First-principles data

- amorphous In-Ga-Zn-O (In:Ga:Zn = 4:2:3), O atom (bonded to 2 In and 1 Ga; 2.63 Å from the defect) at an O vacancy (charge 0; the missing O was bonded to 1 In, 1 Ga and 1 Zn; nearest metals Ga at 1.5 Å, Zn at 1.6 Å, In at 2.1 Å, In at 3.2 Å and In at 3.4 Å): HSE06 on r²SCAN geometries (remark: such values missed their lab check; a learned potential made the glass) nuclear quadrupole coupling constant C_Q of ¹⁷O 5.83 MHz
- reaction Ir(MeCp)* + H* → Ir* + MeCpH* on Ir(111), MeCpH: 1-methylcyclopentadiene: optB88-vdW//rev-vdW-DF2 (remark: the same calculation in rev-vdW-DF2 missed its lab check; the saddle is only one stage's, and another may be higher; a much lower path may exist; DFT didn't follow the whole path) E_TS − E_IS, with the reactants adsorbed separately as the initial state 1.96 eV
- IGZO (InGaZnO4) in P2/m, hafnium–vacancy complex (Hf_In–V_In), Ga and Zn ordered in rows, charge -2, on the In site with 6 O at 2.15 to 2.21 Å and the In site with 6 O at 2.17 to 2.23 Å: r2SCAN (remark: such values missed their lab check) initial-state chemical shift of the oxygen 1s binding energy for one atom 1.5 Å from the centre of the defect, referenced to the perfect lattice -1.17 eV, initial-state chemical shift of the oxygen 1s binding energy for one atom 1.6 Å from the centre of the defect, referenced to the perfect lattice -1.00 eV, initial-state chemical shift of the oxygen 1s binding energy for one atom 2.7 Å from the centre of the defect, referenced to the perfect lattice -0.46 eV, initial-state chemical shift of the oxygen 1s binding energy for one atom 2.8 Å from the centre of the defect, referenced to the perfect lattice -0.49 eV, initial-state chemical shift of the oxygen 1s binding energy for one atom 2.9 Å from the centre of the defect, referenced to the perfect lattice -1.36 eV, initial-state chemical shift of the oxygen 1s binding energy for one atom 3.0 Å from the centre of the defect, referenced to the perfect lattice -1.38 eV
- cubic boron monoarsenide in F$\bar{4}$3m, no. 216, zinc at the boron position, charge -1, atom: B with 4 As at 2.05 to 2.08 Å, 3.4 Å from the defect: r2SCAN ground-state partial charge on boron from Bader analysis 0.18 e, shift in the QTAIM atomic charge of B from its value in the defect-free crystal 0.01 e
- Ru in P63/mmc, (6-1-50) surface, unreconstructed, terrace ending in a close pair of planes, vicinal to (10-10), second lowest-energy edge termination in PBEsol, whose least coordinated atom is Ru with 5 neighbours: r²SCAN+rVV10 on rescaled PBEsol geometries (remark: not checked against measurements; run without spin, though a magnetic state lies lower) work function 4.6 eV [observed: Ru (hcp, P63/mmc): work function = 4.52 eV (photoelectric)]
- HfO2(-111) (monoclinic, clean surface), Cl atom (bonded to Zr, and to Hf of the surface; one of 2 alike) of intact adsorbed ZrCl4, coverage 0.76 per nm²: PBEsol ΔSCF on r²SCAN+rVV10 geometries (remark: its lab check passed, but had no case like this; partly dissociated, with a bond stretched by over 18%) Cl 2p3/2 core-level binding energy (CLBE, from the surface's pre-adsorption vacuum level, aligned to one measured peak) 203.78 eV
- amorphous In-Ga-Zn-O (In:Ga:Zn = 10:1:1), O atom (bonded to 4 In; 2.92 Å from the defect) at interstitial H (charge -1; as a hydroxyl; nearest metals In at 2.6 Å, In at 2.7 Å, In at 2.7 Å, In at 2.8 Å and In at 2.9 Å): r2SCAN (remark: not checked against measurements; a learned potential made the glass; it may ionize in a larger cell; metals trap two of the electrons, and in HSE06 such forms are almost never as stable as charge +1; without the cell's charged background, about 0.2 eV higher per unit of positive charge; with the core hole its sign may differ) O 1s XPS binding energy shift (initial-state approximation) referenced to the mean of all O sites in the defect-free film -0.12 eV, O 1s binding energy shift in the initial-state approximation, relative to the same atom without the defect -0.20 eV
- a Ga vacancy near the interface of Al2O3 on GaN(0001), 1.6 Å into the GaN from interface 2, the N face, (000-1), of GaN against Al2O3, at a site bonded to 4 N: HISS (remark: one site in one model; the defect moves or rebonds away from this site; not converged with the cell's size; the same calculation in HSE06 missed its lab check) thermodynamic charge transition level ε(+4/+3) referenced to the GaN valence band maximum 0.85 eV
- Mo native oxide, modeled as a-MoO3 with 4.1 OH/nm², tetrakis(dimethylamido)hafnium adsorbed on a full inhibitor layer of aniline (bound by aniline + OH* → C6H6N* + H2O; 2.7 per nm²), less one molecule per cell,, 1.46 nm² cell: r²SCAN+rVV10 (remark: not checked against measurements; one patch of a glass that a learned potential made) molecular E_ads, negative for exothermic adsorption -1.86 eV
- the gas-phase reaction SnH3(NEt2) → SnH3 + NEt2: r²SCAN-D4//PBE0-D3(BJ) (remark: not checked against measurements) reaction enthalpy for bond cleavage at 298 K 218.9 kJ mol⁻¹
- Hf(NEtMe)4 adsorbed on amorphous SiO2 with 4.1 OH per nm², coverage 0.69 per nm², intact: RPBE-D3//r²SCAN+rVV10 (remark: the same calculation in r2SCAN+rVV10 missed its lab check; one small patch, and a learned potential made the glass; the surface is metastable, as it has a lower form; at best metastable, as a reacted form is lower in r2SCAN+rVV10) adsorption energy, defined as E(adsorbate/surface) − E(surface) − E(free adsorbate) -1.22 eV
- the second transition state in the aqueous cleavage of the Si-O bond of Si(OSiH3)2F-OSiH3 (a cluster model of SiO2) by HCl, 3 further explicit waters, etchant at 1 mol/L, its parts already together, associative path; at this point: Si-O breaks and H transfer: ωB97M-V/SMD//B3LYP-D4 bond order (Wiberg) of the Si–O linkage to the departing fragment 0.20, intrinsic atomic orbital partial charge on the central silicon atom 1.81 e, IAO charge on the leaving O -0.87 e
- gaseous TiCl(NH2)3, name: triamidochlorotitanium: ωB97X-D3(BJ) zero-point energy 2.092 eV
- gas-phase dissociation SnMe3(NSi2H6)⁺ → SnMe3⁺ + NSi2H6: ωB97M-V//ωB97X-D3(BJ) (remark: not checked against measurements) energy change on dissociation at 0 K 1.75 eV
- the Σ81 (778)[1-10] symmetric tilt grain boundary in bcc Mo: PBEsol (remark: the same calculation in r2SCAN missed its lab check) γ_GB 2.052 J m-2
- aqueous ligand substitution [Ti(OH)4(H2O)2] + H3PO4 → [TiO(HPO4)(H2O)4] + H2O, ligand, in any protonation state: phosphate: ωB97M-V/SMD//B3LYP-D4 with 12 explicit outer waters (remark: not checked against measurements, and ωB97M-V/SMD's mean absolute error on binding constants is 1.8 log units) log10(K_eq) at T = 25 °C 7.6, ΔG° of reaction at 25 °C -43.2 kJ mol⁻¹